When tetragonal LaNi<sub>2</sub>Cu<sub>2</sub> (I4/mmm) is calculated with r²SCAN, the permittivity at 633 nm (ε1) is 0.80 and the permittivity at 633 nm (ε2) is 23. We ran r2SCAN+rVV10 on CdZnSe2 (I-42d) and found that its field gradient Vzz (Se) is -1.53 ×10²¹ V/m² and its field gradient's asymmetry (Se) is 0.29. We ran r2SCAN+SOC on hexagonal close-packed argon and found that its valence spin splitting is 0.00 meV, its valence spin splitting coefficient α is 0.00 eV Å, its conduction spin splitting is 0.00 meV and its conduction spin splitting coefficient α is 0.00 eV Å. When monoclinic Pd<sub>2</sub>Pt<sub>3</sub>Al<sub>2</sub> (C2/m) is calculated with r²SCAN, the quadrupole coupling size (Al) is 5.82 MHz and the highest NQR line (Al) is 1.74 MHz.